AlCdKTe₃ (space group C2/c) was studied in r²SCAN, where its energy of formation equals -0.83 eV per atom. Within GGA-PBEsol, Ba2CeGeO6 (space group Fm-3m) is found to have an energy of formation of -2.80 eV per atom. AgNi₂Ba₂ (space group P3̄m1) was studied in r²SCAN, where its energy of formation equals 0.01 eV per atom. Lu₂Si₂O₇ (space group P2₁/c) was studied in HSE, where its energy of formation equals -3.35 eV per atom. Within optB88-vdW, trigonal IrTe₂ is found to have an energy of formation of -0.24 eV per atom. Within r²SCAN, Sn₃PdTc₂Pa₃ (space group P6̄2m) is found to have an energy of formation of -0.45 eV per atom. Within r²SCAN, beta-AgI (space group P6₃mc) is found to have an energy of formation of -0.31 eV per atom. Measurements on AgI (P63mc) find a formation enthalpy of -64 kJ/mol (wurtzite). SrTiSiO5 (space group C2/c) was studied in HSE06+D3, where its energy of formation equals -3.23 eV per atom.